| compound | space group | case | method | remark | result | measured |
|---|---|---|---|---|---|---|
| HfN | Fm3̄m, cubic | with the lattice vectors of NbN | AM05 | - | density of states within about 0.2 eV of the Fermi level 0.271 states/eV per atom | - |
| SnCuLu | P6₃mc, hexagonal | -1.6% isotropic strain within the (101̄0) plane | PBE+rVV10L | - | density of states within about 0.2 eV of the Fermi level 0.157 states/eV per atom | - |
| Nb₂CO | P6̄m2, hexagonal | - | LAK | - | density of states within about 0.2 eV of the Fermi level 0.085 states/eV per atom | - |
| Re2Se3S | - | sheet | DFT (PBE) | - | density of states within about 0.2 eV of the Fermi level 0.264 states/eV per atom | - |
| IrPbBaO₄ | I4mm, tetragonal | - | DFT (PBE) | - | density of states within about 0.2 eV of the Fermi level 0.458 states/eV per atom | - |
| CuSrOS | Pmmm, orthorhombic | - | revPBE | doubtful | density of states within about 0.2 eV of the Fermi level 0.354 states/eV per atom | - |
| NbVSe₄ | Cmmm, orthorhombic | - | revPBE | - | density of states within about 0.2 eV of the Fermi level 0.738 states/eV per atom; spin polarisation near the Fermi level 75.36 %; largest spin moment on one atom 1.901 μB | - |
| face-centered cubic Ir | - | - | DFT (PBE) | - | density of states within about 0.2 eV of the Fermi level 0.973 states/eV per atom; mean Fermi velocity 7.541 10⁵ m/s | - |
| Au₂CaSi₂ | I4/mmm, tetragonal | with the lattice vectors of CaNi₂Si₂ | DFT (PBEsol) | - | density of states within about 0.2 eV of the Fermi level 0.228 states/eV per atom; Drude plasma energy (mean over directions) 6.126 eV; Drude plasma energy (in the basal plane) 5.809 eV; Drude plasma energy (along c) 6.716 eV; resistivity times mean free path, ρλ (mean over directions) 12.96 10⁻¹⁶ Ω m²; resistivity times mean free path, ρλ (in the basal plane) 14.76 10⁻¹⁶ Ω m² | - |
| PdNi4 | R-3m | no spin | DFT (PBE) | - | density of states within about 0.2 eV of the Fermi level 2.783 states/eV per atom | - |
| GaCdMn₆C₂ | P4/mmm, tetragonal | - | DFT (PBE) | - | density of states within about 0.2 eV of the Fermi level 0.821 states/eV per atom; spin polarisation near the Fermi level -22.77 %; largest spin moment on one atom 2.902 μB | - |
| CuAlO2 | P3m1 | - | MS2 | doubtful | density of states within about 0.2 eV of the Fermi level 0.247 states/eV per atom | - |
| AlNi | R3̄m, rhombohedral | - | DFT-LDA | - | density of states within about 0.2 eV of the Fermi level 0.373 states/eV per atom; mean Fermi velocity 6.683 10⁵ m/s | - |
| TaZrPb₂O₆ | P4/mmm, tetragonal | -2.25% isotropic strain within the (001) plane | WC | - | density of states within about 0.2 eV of the Fermi level 0.413 states/eV per atom; energy relative to the unstrained cell 18.11 meV/atom; mean in-plane stress, positive in tension -9.739 GPa | - |
| L12 FeNi₃ | - | - | revPBE | - | density of states within about 0.2 eV of the Fermi level 0.714 states/eV per atom; mean Fermi velocity 3.412 10⁵ m/s; spin polarisation near the Fermi level -59.26 %; largest spin moment on one atom 2.870 μB | ordered moment = 2.99 μB (Cu3Au type, for Fe, ordered state) |
| rock-salt TiN | Fm-3m | - | DFT (PBEsol) | - | density of states within about 0.2 eV of the Fermi level 0.401 states/eV per atom; mean Fermi velocity 7.387 10⁵ m/s | - |
| B2 YTl | - | - | DFT (PBEsol) | - | density of states within about 0.2 eV of the Fermi level 0.692 states/eV per atom; mean Fermi velocity 3.659 10⁵ m/s; Drude plasma energy (mean over directions) 3.989 eV; resistivity times mean free path, ρλ (mean over directions) 20.31 10⁻¹⁶ Ω m² | - |
| Sn₄C₃Ge | P3m1, trigonal | under uniaxial strain of +1.5% in the [0001] direction, other dimensions fixed | rev-vdW-DF2 | - | density of states within about 0.2 eV of the Fermi level 0.264 states/eV per atom | - |
| TaHf₂S₂Se₄ | - | 2D slab | DFT (PBE) | - | density of states within about 0.2 eV of the Fermi level 0.305 states/eV per atom | - |
| MgSn | R-3m | - | DFT-LDA | - | density of states within about 0.2 eV of the Fermi level 0.315 states/eV per atom; mean Fermi velocity 12.66 10⁵ m/s | - |
| NiSi | Pmmn, orthorhombic | -2.25% uniaxial strain parallel to [100] | LDA (VWN) | - | density of states within about 0.2 eV of the Fermi level 0.271 states/eV per atom; mean Fermi velocity 5.806 10⁵ m/s | - |
| CuCaOS | Pmmm, orthorhombic | external pressure of 20 GPa | SCAN | - | density of states within about 0.2 eV of the Fermi level 0.227 states/eV per atom; mean Fermi velocity 6.508 10⁵ m/s | - |
| NiPdCo₂Ge₄ | Pm, monoclinic | +1.5% biaxial strain parallel to (001), zero out-of-plane strain | DFT (PBE) | - | density of states within about 0.2 eV of the Fermi level 0.460 states/eV per atom; energy relative to the unstrained cell 6.261 meV/atom; mean in-plane stress, positive in tension 4.559 GPa | - |
| RuMo₂ | Fm3̄m, cubic | - | revPBE | - | density of states within about 0.2 eV of the Fermi level 1.145 states/eV per atom; mean Fermi velocity 4.132 10⁵ m/s | - |